Computed values

| Crystal | Symmetry | Case | Method | Remark | Result |
|---|---|---|---|---|---|
| Sc4BiSb2 | #122 | Sc_{i}^0 defect, cell size N_atoms = 28 | DFT-LDA | - | average DOS within approximately ±0.4 eV of the Fermi level 0.990 states/eV per atom |
| KAsS3 | #1 | - | hybrid DFT (HSE06) | - | theoretical widest gap in the density of states around EF 2.842 eV; theoretical energy gap between occupied and unoccupied states 2.842 eV |
| ordered MgSe0.5Te0.5 | #166 | (11-20) surface, 6.0-Å-thick slab | hybrid DFT (HSE06) | - | E_vac − E_VBM 4.91 eV |
| Al4B3P3As4 | #160 | P_{As}^0 defect (site 4 of 4), supercell size: 56 atoms, reference: pure elements | DFT-LDA | doubtful: it includes the strain energy of another functional's geometry | formation energy E_f -0.61 eV |
| Ti4NbGa3 | #139 | - | PET-OMAD-S (machine-learned potential) | - | G_Hill 29.63 GPa; Young's modulus (Voigt–Reuss–Hill average) 82.28 GPa; C11 197.6 GPa; C12 48.57 GPa; C13 119.0 GPa; C33 138.3 GPa |
| Ca2PtPdSn4 | #38 | Ag_{Pd} defect, sublattice concentration 1/4 | DFT (r2SCAN) | - | average DOS within approximately ±0.4 eV of the Fermi level 0.314 states/eV per atom |
| ZrSnS4 | - | V_{Zr}^0 defect in a sheet, supercell size: 36 atoms, reference: pure elements | hybrid DFT (HSE06) | - | formation energy E_f 7.20 eV |
| MgHfAs2 | #160 | (11-20) surface, 9.5-Å-thick slab | BEEF-vdW | - | workfunction 4.66 eV |
| PtCuAl | #164 | Ni_{Pt} defect, sublattice concentration 1/12 | DFT (PBEsol) | - | substitution energy 0.70 eV |
| Sr2Au | Pnnm | neutral Sr interstitial, 24-atom cell, Au-rich | DFT (r2SCAN) | - | formation energy E_f 1.75 eV |
| Ga4Al3P3Sb4 | R3m | Si substituting for P (site 3 of 3), 8.33% Si | hybrid DFT (HSE06) | - | theoretical energy gap between occupied and unoccupied states 0.000 eV |
| Zr3Ta2C5 | #12 | - | MACE-MPA-0 (machine-learned potential) | - | bulk elastic modulus 319 GPa |